First-principles data

Formula, Space group, Method, Result
Y4IrInGe4, No. 12, r²SCAN, In 5p electron count per atom (filled states) 2.1; occupied In 5p band centre relative to EF -3.26 eV; Ge 4s electron count per atom (filled states) 1.3; occupied Ge 4s band centre relative to EF -9.14 eV; Ge 4p electron count per atom (filled states) 2.9; occupied Ge 4p band centre relative to EF -3.18 eV
CaNiAl3, No. 62, r²SCAN, Ni 3d electron count per atom (filled states) 8.9; occupied Ni 3d band centre relative to EF -2.35 eV; Al 3p electron count per atom (filled states) 2.4; occupied Al 3p band centre relative to EF -3.08 eV
MnAg3Au12, No. 123, r²SCAN, Mn 3d electron count per atom (filled states) 5.4; occupied Mn 3d band centre relative to EF -3.73 eV; Ag 4d electron count per atom (filled states) 9.9; occupied Ag 4d band centre relative to EF -4.57 eV; Au 5d electron count per atom (filled states) 9.8; occupied Au 5d band centre relative to EF -4.44 eV
NiVTe4, No. 12, r2SCAN+rVV10, Te 5p electron count per atom (filled states) 4.3; occupied Te 5p band centre relative to EF -2.97 eV
CsK2CoO2, No. 139, r²SCAN, Cs 5p electron count per atom (filled states) 5.9; Cs 5p-band center vs. VBM (occupied states) -10.51 eV; K 3p electron count per atom (filled states) 5.9; K 3p-band center vs. VBM (occupied states) -14.75 eV; Co 3d electron count per atom (filled states) 7.5; Co 3d-band center vs. VBM (occupied states) -1.78 eV
Mg8ZnAl2, Immm, r²SCAN, Zn 3d electron count per atom (filled states) 10; occupied Zn 3d band centre relative to EF -7.59 eV; Al 3p electron count per atom (filled states) 3.8; occupied Al 3p band centre relative to EF -2.53 eV
Ni6IrZn5, No. 71, r²SCAN, Ni 3d electron count per atom (filled states) 9.0; occupied Ni 3d band centre relative to EF -1.72 eV; Ir 5d electron count per atom (filled states) 8.3; occupied Ir 5d band centre relative to EF -3.02 eV; Zn 3d electron count per atom (filled states) 10; occupied Zn 3d band centre relative to EF -7.38 eV
InIrO4, No. 14, r²SCAN, O 2p electron count per atom (filled states) 4.8; occupied O 2p band centre relative to EF -3.87 eV